Calculated properties

- skippenite (Bi2Se2Te) in R-3m, lutetium dopant on a bismuth site (Lu_Bi), doped with 12.5% lutetium: HSE06+D3 lattice constant a 4.216 Å, lattice constant c 30.10 Å, mean distance from the doped site to its 6 nearest neighbours 2.947 Å, change in volume per atom 0.075 %
- r-boron nitride in R3m, oxygen dopant on a nitrogen site (O_N), 1 in every 32 substituted: r2SCAN+rVV10 lattice constant a 2.501 Å, mean distance from the doped site to its 3 nearest neighbours 1.492 Å, change in volume per atom -1.306 %
- Al6PAs5 in Cm, gallium dopant on an aluminum site (Ga_Al) (site 3 of 4), 1 in every 18 substituted: PBEsol lattice constant a 6.912 Å, lattice constant b 11.97 Å, lattice constant c 6.912 Å, mean distance from the doped site to its 4 nearest neighbours 2.443 Å, change in volume per atom -0.056 %
- WSi7GeC7 in Cm, small pair separation: r2SCAN lattice constant a 11.25 Å, lattice constant b 6.422 Å, lattice constant c 11.84 Å, shortest distance between the two Ge atoms 3.454 Å
- HfTiAl4 in F-43m: r2SCAN lattice constant a 7.342 Å
- Ti2CoZn in P4/mmm, gold dopant on a zinc site (Au_Zn), 1 in every 8 substituted: r2SCAN lattice constant a 3.039 Å, lattice constant c 6.270 Å, mean distance from the doped site to its 14 nearest neighbours 2.900 Å, change in volume per atom 3.238 %
- hexagonal lanthanum oxide, sulfur dopant on an oxygen site (S_O) (6-fold site), 1 in every 18 substituted: HSE06 lattice constant a 3.944 Å, lattice constant c 6.282 Å, mean distance from the doped site to its 6 nearest neighbours 2.902 Å, change in volume per atom 3.659 %
- Li8Mn4Br15Cl in Imm2: HSE06 lattice constant a 7.777 Å, lattice constant b 15.48 Å, lattice constant c 11.09 Å